Simulation summary

β-Si3N4(0001) termination carrying 6.0 NH2 + 6.0 NH per nm², W atom (bonded to 6 F, and to N of the surface) of intact adsorbed WF6, coverage 0.67 per nm² by r2SCAN+rVV10 -> shortest W–F bond 1.86 Å, longest W–F bond length 1.89 Å, bond length between adsorbate W and surface N 2.21 Å, vertical position with respect to the top non-H surface atom prior to adsorption 2.1 Å